Computed values

When the (001) facet of monoclinic GaVO4 (gallium vanadate) (C2/m, #12) (12.4 Å slab) is calculated with DFT-PBEsol, the surface formation energy is 0.4 J m⁻².
When a (110)-oriented tetragonal Au5Ta surface (P4/mmm, #123) (6.2 Å slab) is calculated with hybrid DFT (HSE06) (remark: doubtful: it includes the strain energy of another functional's geometry), the surface formation energy is 1.3 J m⁻².
When a (110)-oriented monoclinic Sn4Pb2S3Se3 surface (P2/m, #10) (10.8 Å slab) is calculated with PET-OMat-S (machine-learned potential), the surface formation energy is 0.3 J m⁻².
When a (001)-oriented orthorhombic FeLuO3 surface (10.1 Å slab) is calculated with DFT-PBEsol (remark: doubtful), the surface formation energy is 1.2 J m⁻².
We ran DFT-PBEsol on the (010) surface of SrTiO3 (P21/m) (7.7 Å film) and found that its surface formation energy is 0.8 J m⁻².
When a (100)-oriented tetragonal NiPt8 surface (I4/mmm, #139) (8.2 Å slab) is calculated with GAM (remark: doubtful: it includes the strain energy of another functional's geometry), the surface formation energy is 1.8 J m⁻².
When a (110)-oriented cubic CuNiScMg surface (F-43m, #216) (6.6 Å slab) is calculated with DFT (r2SCAN), the surface formation energy is 1.4 J m⁻².
We ran BEEF-vdW on a (010)-oriented monoclinic SnZnY2 surface (P21/m, #11) (4.2 Å slab) (remark: doubtful: it includes the strain energy of another functional's geometry) and found that its surface formation energy is 1.1 J m⁻².
We ran EAM (force field) on a (110)-oriented tetragonal Cu2Ti3 surface (I4/mmm, #139) (8.7 Å slab) and found that its surface formation energy is 1.5 J m⁻².
We ran DFT (LDA) on a (110)-oriented tetragonal ordered CdSe0.5Te0.5 surface (I-42d, #122) (8.9 Å slab) (remark: doubtful: it includes the strain energy of another functional's geometry) and found that its surface formation energy is 0.4 J m⁻².
When a (110)-oriented tetragonal ZrScSe surface (P4/nmm, #129) (10.7 Å slab) is calculated with PET-OMat-S (machine-learned potential), the surface formation energy is 0.9 J m⁻².
We ran WC on a (001)-oriented tetragonal AlAu surface (P4/nmm, #129) (5.3 Å slab) and found that its surface formation energy is 0.9 J m⁻².
We ran PET-OMat-S (machine-learned potential) on a (100)-oriented tetragonal CuYbAs2 surface (P4/nmm, #129) (5.8 Å slab) and found that its surface formation energy is 1.2 J m⁻².
We ran HSEsol+SOC on a (110)-oriented tetragonal PtRh2Ir surface (P4/mmm, #123) (7.6 Å slab) (remark: doubtful: it includes the strain energy of another functional's geometry) and found that its surface formation energy is 3.0 J m⁻².
When a (110)-oriented monoclinic BiCsN surface (C2/m, #12) (9.2 Å slab) is calculated with DFT (r2SCAN), the surface formation energy is 0.2 J m⁻².
We ran vdW-DF3-opt2 on the (10-10) surface of Mg3Sc3CuGe2 (P-62m) (18.1 Å film) (remark: doubtful: it includes the strain energy of another functional's geometry) and found that its surface formation energy is 1.4 J m⁻².